Simulation summary

aqueous cleavage of the Si-H bond of SiH2(NH2)-H (a cluster model of hydrogen-rich nitride or polysilazane) by F⁻, 1 M etchant, 3 more waters treated explicitly, associative channel by r2SCAN-D4/SMD//B3LYP-D4 (remark: this method missed its lab check; the change with temperature is unreliable) → log10 of the Eyring rate per bond in s⁻¹ (80 °C, 1 mol/L of etchant) 3.1
Si-Si bond cleavage in Si(SiH₃)F₂-SiH₃ (a cluster model of silicon) by OH⁻ in aqueous solution, 1 M etchant, 6 more waters treated explicitly, associative channel by LC-ωPBE-D3(BJ)/SMD//B3LYP-D4 (remark: this method missed its lab check; the change with temperature is unreliable; the vibrations don't confirm a saddle) → log10 of the Eyring rate per bond in s⁻¹ (80 °C, 1 mol/L of etchant) 4.4
OH⁻ attack in water that cleaves the Ge–O bond of Ge(OH)₃-OSiH₃ (a molecular model of SiGe oxide), no extra explicit H2O, [etchant] = 1 M, associative mechanism by LC-ωPBE-D3(BJ)/SMD//B3LYP-D4 (remark: this method missed its lab check; the change with temperature is unreliable; with so few waters the barrier may be far off) → log10 of the Eyring rate per bond in s⁻¹ (80 °C, 1 mol/L of etchant) 6.1
wet-chemical oxidation of the Si-H bond of SiH₃-H by H₂O₂ with added HF in aqueous solution, 3 additional explicit water molecules, 1 M preassociated etchant, single-step oxidation by LC-ωPBE-D3(BJ)/SMD//B3LYP-D4 (remark: this method missed its lab check; the change with temperature is unreliable) → log10 of the Eyring rate per bond in s⁻¹ (80 °C, 1 mol/L of preassociated etchant) -11.5
the aqueous cleavage of the Zn-S bond of Zn(OH)(H2O)2-SH (a cluster model of ZnS) by OH⁻, 3 further explicit waters, etchant at 1 mol/L, hydrolysis by ωB97M-V/C-PCM//B3LYP-D4 (remark: this method missed its lab check; the change with temperature is unreliable; the metal has fewer neighbors than in many solids, so may react far more easily than its film; the metal may hold too few waters; ωB97M-V's barriers on metals are below measured ones) → log10 of the Eyring rate per bond in s⁻¹ (80 °C, 1 mol/L of etchant) 3.1
Si–N bond cleavage by F⁻ in the silicon nitride cluster model SiF₃-N(SiH₃)₂ in aqueous solution, 1 M etchant, 6 more waters treated explicitly, associative channel by LC-ωPBE-D3(BJ)/SMD//B3LYP-D4 (remark: this method missed its lab check; the change with temperature is unreliable; ωB97M-V's Si-N barriers are far below those from measured etch rates) → log10 of the Eyring rate per bond in s⁻¹ (80 °C, 1 mol/L of etchant) 7.0
aqueous reaction in which H₂O₂ combined with HCl oxidizes the silicon–silicon bond of SiH₂(OH)-SiH₃ (a molecular model of silicon), multi-step oxidation pathway, 3 extra explicit waters, 1 mol L⁻¹ pre-associated etchant by DLPNO-CCSD(T)/CBS//B3LYP-D4 plus ωB97M-V/SMD solvation (remark: this method missed its lab check; the change with temperature is unreliable) → log10 of the Eyring rate per bond in s⁻¹ (80 °C, 1 mol/L of preassociated etchant) -1.8
the aqueous cleavage of the In-O bond of In(OH)2(H2O)-OIn(OH)2(H2O) (a cluster model of In2O3) by water (helped by NH3), 3 further explicit waters, etchant at 1 mol/L, hydrolysis by r2SCAN-D4/SMD//B3LYP-D4 (remark: this method missed its lab check; the change with temperature is unreliable; rough, as its top isn't a saddle; the metal has fewer neighbors than in many solids, so may react far more easily than its film; the metal may hold too few waters; ωB97M-V's barriers on metals are below measured ones; forms with a further bridge, which can be much lower, were left out) → log10 of the Eyring rate per bond in s⁻¹ (80 °C, 1 mol/L of etchant) 7.7
breaking of the Si-Ge bond in a cluster model of SiGe, Si(OH)₃-Ge(GeH₃)₃, on reaction with F⁻ in the aqueous phase, 1 M etchant, 3 more waters treated explicitly, associative channel by r2SCAN-D4/SMD//B3LYP-D4 (remark: this method missed its lab check; the change with temperature is unreliable; ωB97M-V's barriers for Ge and SiGe are far above those from measured etch rates) → log10 of the Eyring rate per bond in s⁻¹ (80 °C, 1 mol/L of etchant) 5.4
aqueous-phase reaction of H₃PO₄ with GeH(GeH₃)₂–OH (germanium cluster model) that breaks the Ge–O bond, 1 M etchant, 3 more waters treated explicitly, associative channel by ωB97M-V/SMD//B3LYP-D4 (remark: this method missed its lab check; the change with temperature is unreliable; rough, as its top isn't a saddle) → log10 of the Eyring rate per bond in s⁻¹ (80 °C, 1 mol/L of etchant) 3.9, log10 of the Eyring rate per bond in s⁻¹ (160 °C, 1 mol/L of etchant) 3.9
aqueous cleavage of the Si-C bond of SiF₃-CH₂F (a cluster model of a low-k film, as made or after a plasma) by HF, 1 M etchant, 3 more waters treated explicitly, associative channel by ωB97M-V/C-PCM//B3LYP-D4 (remark: this method missed its lab check; the change with temperature is unreliable) → log10 of the Eyring rate per bond in s⁻¹ (80 °C, 1 mol/L of etchant) -8.5
Si-H cleavage, Si(GeH₃)₃-H cluster for SiGe, water assisted by NH₃, aqueous, 1 M etchant, 3 more waters treated explicitly, associative channel by LC-ωPBE-D3(BJ)/SMD//B3LYP-D4 (remark: this method missed its lab check; the change with temperature is unreliable) → log10 of the Eyring rate per bond in s⁻¹ (80 °C, 1 mol/L of etchant) -4.4
aqueous cleavage of the Si-H bond of SiH(CH3)2-H (a cluster model of hydrogen-rich SiC or SiCO) by water, +3 explicit H2O, pure H2O, direct, no adduct by PBE0-D3(BJ)/SMD//B3LYP-D4 (remark: this method missed its lab check; the change with temperature is unreliable) → log10 of the Eyring rate per bond in s⁻¹ (80 °C, in pure water) -9.1, log10 of the Eyring rate per bond in s⁻¹ (160 °C, in pure water) -6.6
aqueous cleavage of the Si-O bond of Si-OH at a corner of the cube Si8O12, whose other corners bear H (a cluster model of SiO2) by HF, 1 M etchant, 3 more waters treated explicitly, associative channel by r2SCAN-D4/SMD//B3LYP-D4 (remark: this method missed its lab check; the change with temperature is unreliable) → log10 of the Eyring rate per bond in s⁻¹ (80 °C, 1 mol/L of etchant) 3.4
Si–Si bond cleavage in the silicon cluster model SiH₃-SiH₃ by HF₂⁻ in aqueous solution, with 6 extra water molecules treated explicitly, 1 mol L⁻¹ etchant, direct pathway involving no adduct by LC-ωPBE-D3(BJ)/SMD//B3LYP-D4 (remark: this method missed its lab check; the change with temperature is unreliable) → log10 of the Eyring rate per bond in s⁻¹ (80 °C, 1 mol/L of etchant) -5.0
the aqueous cleavage of the Sn-O bond of Sn(OH)3-OIn(OH)2(H2O) (a cluster model of an oxide of In, Ga, Zn or Sn, such as IGZO or ITO) by H3PO4, 3 further explicit waters, etchant at 1 mol/L, a path on which the metal first binds the new group by ωB97M-V/C-PCM//B3LYP-D4 (remark: this method missed its lab check; the change with temperature is unreliable; the metal has fewer neighbors than in many solids, so may react far more easily than its film; the metal may hold too few waters; ωB97M-V's barriers on metals are below measured ones; forms with a further bridge, which can be much lower, were left out) → log10 of the Eyring rate per bond in s⁻¹ (80 °C, 1 mol/L of etchant) 1.8, log10 of the Eyring rate per bond in s⁻¹ (160 °C, 1 mol/L of etchant) 3.7
Si cluster model SiH(SiH₃)F-H undergoing Si-H oxidation by peroxyacetic acid in water, 3 additional explicit water molecules, 1 M etchant, stepwise oxidation by ωB97M-V/C-PCM//B3LYP-D4 (remark: this method missed its lab check; the change with temperature is unreliable) → log10 of the Eyring rate per bond in s⁻¹ (80 °C, 1 mol/L of etchant) -2.5
aqueous cleavage of the Si-O bond of Si(OH)3-OB(OH)3⁻ (a cluster model of borosilicate glass) by H3PO4 with H3O⁺, 3 extra explicit H2O, [preassociated etchant] = 1 M, associative mechanism by PBE0-D3(BJ)/SMD//B3LYP-D4 (remark: this method missed its lab check; the change with temperature is unreliable) → log10 of the Eyring rate per bond in s⁻¹ (80 °C, 1 mol/L of preassociated etchant) 3.6, log10 of the Eyring rate per bond in s⁻¹ (160 °C, 1 mol/L of preassociated etchant) 5.2
the aqueous cleavage of the Ti-O bond of Ti(OH)3-OSi(OH)3 (a cluster model of a silicate of Ti) by acid hydrolysis with H3O⁺, 3 further explicit waters, etchant at 1 mol/L, hydrolysis by LC-ωPBE-D3(BJ)/SMD//B3LYP-D4 (remark: this method missed its lab check; the change with temperature is unreliable; the metal has fewer neighbors than in many solids, so may react far more easily than its film; the metal may hold too few waters; ωB97M-V's barriers on metals are below measured ones; forms with a further bridge, which can be much lower, were left out) → log10 of the Eyring rate per bond in s⁻¹ (80 °C, 1 mol/L of etchant) 7.2, log10 of the Eyring rate per bond in s⁻¹ (160 °C, 1 mol/L of etchant) 6.2
the aqueous cleavage of the Si-O bond of Si(OH)3-OSi(CH3)3 (a cluster model of a silylated oxide or low-k film) by water (helped by H3PO4), 3 further explicit waters, etchant at 1 mol/L, associative path by r2SCAN-D4/SMD//B3LYP-D4 (remark: this method missed its lab check; the change with temperature is unreliable) → log10 of the Eyring rate per bond in s⁻¹ (80 °C, 1 mol/L of etchant) -0.3, log10 of the Eyring rate per bond in s⁻¹ (160 °C, 1 mol/L of etchant) 0.1
aqueous cleavage of the Si-Ge bond of Si(OH)-Ge at a corner of a ten-atom cage cut from silicon and capped with H, as on a (111) face, with Si elsewhere (a cluster model of SiGe) by HF, 1 M etchant, 3 more waters treated explicitly, associative channel by ωB97M-V/C-PCM//B3LYP-D4 (remark: this method missed its lab check; the change with temperature is unreliable; rough, as its top isn't a saddle; ωB97M-V's barriers for Ge and SiGe are far above those from measured etch rates) → log10 of the Eyring rate per bond in s⁻¹ (80 °C, 1 mol/L of etchant) 0.3
breaking of the germanium-germanium bond in Ge(GeH₃)(OH)₂-GeH₃ (a molecular model of germanium) by the OH⁻ ion in water, 1 M etchant, 2 more waters treated explicitly, associative channel by r2SCAN-D4/SMD//B3LYP-D4 (remark: this method missed its lab check; the change with temperature is unreliable; ωB97M-V's barriers for Ge and SiGe are far above those from measured etch rates) → log10 of the Eyring rate per bond in s⁻¹ (80 °C, 1 mol/L of etchant) 5.0
the aqueous cleavage of the Si-H bond of SiF3-H by water (helped by NH3), 3 further explicit waters, etchant at 1 mol/L, associative path by LC-ωPBE-D3(BJ)/SMD//B3LYP-D4 (remark: this method missed its lab check; the change with temperature is unreliable) → log10 of the Eyring rate per bond in s⁻¹ (80 °C, 1 mol/L of etchant) -0.3
Si-C bond scission in Si(OSiH₃)₂(OH)-CH₃ (low-k SiCOH cluster model) by aqueous F⁻ in the presence of NH₄⁺, reactants plus 3 explicit H2O, preformed etchant complex conc. 1 M, direct non-adduct route by PBE0-D3(BJ)/SMD//B3LYP-D4 (remark: this method missed its lab check; the change with temperature is unreliable) → log10 of the Eyring rate per bond in s⁻¹ (80 °C, 1 mol/L of preassociated etchant) -15.2
Si–N bond cleavage in Si(NH₂)₃-NHBH₂ (a cluster model of SiBN) by HF in aqueous solution, 1 M etchant, 3 more waters treated explicitly, associative channel by PBE0-D3(BJ)/SMD//B3LYP-D4 (remark: this method missed its lab check; the change with temperature is unreliable; probably overstates the barrier, as another protonated group would leave first; ωB97M-V's Si-N barriers are far below those from measured etch rates) → log10 of the Eyring rate per bond in s⁻¹ (80 °C, 1 mol/L of etchant) -0.6
Zn–Te bond cleavage in Zn(OH)(H₂O)₂-TeH (a cluster model of ZnTe) by OH⁻ in aqueous solution, hydrolytic pathway, 1 M etchant, 3 added explicit waters by r2SCAN-D4/SMD//B3LYP-D4 (remark: this method missed its lab check; the change with temperature is unreliable; the metal has fewer neighbors than in many solids, so may react far more easily than its film; the metal may hold too few waters; ωB97M-V's barriers on metals are below measured ones) → log10 of the Eyring rate per bond in s⁻¹ (80 °C, 1 mol/L of etchant) 6.5
Si–N scission in SiCN by F⁻(aq) with NH₄⁺(aq) (cluster model: Si(CH₃)(NH₂)₂-NHSiH₃), 3 extra explicit H2O, [preassociated etchant] = 1 M, associative mechanism by ωB97M-V/C-PCM//B3LYP-D4 (remark: this method missed its lab check; the change with temperature is unreliable; probably overstates the barrier, as another protonated group would leave first; ωB97M-V's Si-N barriers are far below those from measured etch rates) → log10 of the Eyring rate per bond in s⁻¹ (80 °C, 1 mol/L of preassociated etchant) 1.6
Si-Si bond of the SiGe cluster model Si(OH)₃-Si(SiH₃)(GeH₃)₂ undergoing oxidation by peroxyacetic acid in aqueous solution, 3 additional explicit water molecules, 1 M etchant, stepwise oxidation by LC-ωPBE-D3(BJ)/SMD//B3LYP-D4 (remark: this method missed its lab check; the change with temperature is unreliable) → log10 of the Eyring rate per bond in s⁻¹ (80 °C, 1 mol/L of etchant) -1.5
wet-etch reaction in which liquid water breaks the Si-Si bond of silicon modeled as a Si(SiH₃)F₂-SiH₃ cluster, associative reaction in pure water with 4 more waters included explicitly by r2SCAN-D4/SMD//B3LYP-D4 (remark: this method missed its lab check; the change with temperature is unreliable) → log10 of the Eyring rate per bond in s⁻¹ (80 °C, in pure water) 1.2, log10 of the Eyring rate per bond in s⁻¹ (160 °C, in pure water) 1.6
the aqueous oxidation of the Si-Si bond of Si(OH)F-Si on an edge of a ten-atom cage cut from silicon and capped with H, as on a (100) face (a cluster model of silicon) by H2O2 with HCl, 3 further explicit waters, etchant at 1 mol/L, its parts already together, multistep oxidation by ωB97M-V/C-PCM//B3LYP-D4 (remark: this method missed its lab check; the change with temperature is unreliable) → log10 of the Eyring rate per bond in s⁻¹ (80 °C, 1 mol/L of preassociated etchant) 1.3
the aqueous cleavage of the Ga-O bond of Ga(OH)2(H2O)-OGa(OH)2(H2O) (a cluster model of Ga2O3) by H2SO4, 3 further explicit waters, etchant at 1 mol/L, its parts already together, a path on which the metal first binds the new group by r2SCAN-D4/SMD//B3LYP-D4 (remark: this method missed its lab check; the change with temperature is unreliable; the metal has fewer neighbors than in many solids, so may react far more easily than its film; the metal may hold too few waters; ωB97M-V's barriers on metals are below measured ones; forms with a further bridge, which can be much lower, were left out) → log10 of the Eyring rate per bond in s⁻¹ (80 °C, 1 mol/L of preassociated etchant) 5.1, log10 of the Eyring rate per bond in s⁻¹ (160 °C, 1 mol/L of preassociated etchant) 6.5
aqueous cleavage of the Hf-O bond of Hf(OH)3-OAl(OH)2(H2O) (a cluster model of doped or mixed HfO2) by water, hydrolysis in pure water, 3 additional explicit water molecules by PBE0-D3(BJ)/SMD//B3LYP-D4 (remark: this method missed its lab check; the change with temperature is unreliable; the metal has fewer neighbors than in many solids, so may react far more easily than its film; the metal may hold too few waters; ωB97M-V's barriers on metals are below measured ones; forms with a further bridge, which can be much lower, were left out) → log10 of the Eyring rate per bond in s⁻¹ (80 °C, in pure water) 4.1, log10 of the Eyring rate per bond in s⁻¹ (160 °C, in pure water) 5.4